Simulation summary

tungsten ditelluride, 2D sheet, two layers, parallel, Te over W | GGA-PBEsol | calculated smallest direct gap: 1.048 eV
LaLuGeI₂, 2D sheet | WC | calculated smallest direct gap: 0.455 eV
tin disulfide, 2D sheet, two layers, turned 180°, S over a deeper S | LDA | calculated smallest direct gap: 1.555 eV
InGaSeTe, 2D sheet | r2SCAN+D3(BJ) | calculated smallest direct gap: 0.767 eV
Ga2SeS, sheet, two layers, turned 180°, S over Se | HSE06@PBE | calculated smallest direct gap: 2.733 eV
Bi2Te3, sheet, two layers, parallel, Te over Bi | HSE06 | calculated smallest direct gap: 1.080 eV
platinum diselenide, 2D sheet, two layers, turned 180°, Se over a deeper Se | PBE+D3(BJ) | calculated smallest direct gap: 1.062 eV
lead bismuth telluride PbBi₂Te₄, 2D sheet, two layers, turned 180°, Te over a deeper Te | rev-vdW-DF2 | calculated smallest direct gap: 0.664 eV
Sb2Se2Te, sheet | HSE06@PBE | calculated smallest direct gap: 1.288 eV
lead selenide, 2D sheet, two layers, parallel, Pb over a hollow | HSE06@PBE | calculated smallest direct gap: 0.759 eV
WSe2, sheet, two layers, parallel, Se over W | r2SCAN+rVV10 | calculated smallest direct gap: 1.715 eV
cadmium indium aluminum sulfide CdInAlS₄, 2D sheet, two layers, parallel, S over S | PBE+D3(BJ) | calculated smallest direct gap: 0.889 eV
gallium selenide, 2D sheet, two layers, turned 180°, Se over Ga | HSE06@PBE | calculated smallest direct gap: 2.286 eV
PbCl2, sheet, two layers, parallel, Cl over Pb | GGA-PBEsol | calculated smallest direct gap: 3.223 eV
tin diselenide, 2D sheet, two layers, turned 180°, Se over Se | HSE06@PBE | calculated smallest direct gap: 1.591 eV
calcium chloride, 2D sheet | GGA-PBE | calculated smallest direct gap: 6.057 eV
SnSSe, 2D sheet, two layers, turned 180°, Se over Sn | PBE+D3(BJ) | calculated smallest direct gap: 1.090 eV
SnBiSbS₄, 2D sheet, two layers, turned 180°, S over S | GGA-PBE | calculated smallest direct gap: 0.818 eV
Cd₂AsBr, 2D sheet | r²SCAN | calculated smallest direct gap: 0.183 eV
molybdenum ditelluride, 2D sheet, two layers, turned 180°, Te over Mo | HSE06@PBE (remark: doubtful: the step to a band edge, which was taken from another method's bands, may not hold here) | calculated smallest direct gap: 1.666 eV
Tl2O, sheet, two layers, parallel, Tl over Tl | HSE06@PBE | calculated smallest direct gap: 1.120 eV
MoSeTe, sheet | HSE06 | calculated smallest direct gap: 1.923 eV
ordered GaTe₀.₅Se₀.₅, 2D sheet | PBE+D3(BJ) | calculated smallest direct gap: 1.276 eV
ZrSSe, 2D sheet, two layers, parallel, S over Se | HSE06@PBE | calculated smallest direct gap: 2.217 eV
SnSiCS, 2D sheet, two layers, turned 180°, Sn over Sn | HSE03 (remark: doubtful: the gap is so narrow that the bands may be crossed or inverted) | calculated smallest direct gap: 0.418 eV
BiSbTe3, sheet, two layers, parallel, Te over Te | r2SCAN+D4 | calculated smallest direct gap: 1.012 eV
indium monosulfide, 2D sheet, two layers, parallel, S over In | PBE0@PBE | calculated smallest direct gap: 2.779 eV
tungsten disulfide, 2D sheet | HSE06 | calculated smallest direct gap: 2.406 eV
boron phosphide, 2D sheet, two layers, parallel, B over a hollow | rev-vdW-DF2 | calculated smallest direct gap: 0.790 eV
Bi₂Te₂S, 2D sheet, two layers, parallel, Te over S | rVV10 | calculated smallest direct gap: 0.699 eV
cadmium fluoride, 2D sheet, two layers, turned 180°, F over F | HSEsol | calculated smallest direct gap: 5.601 eV
Cd₂AsI, 2D sheet, two layers, turned 180°, I over a hollow | HSE06@PBE | calculated smallest direct gap: 0.777 eV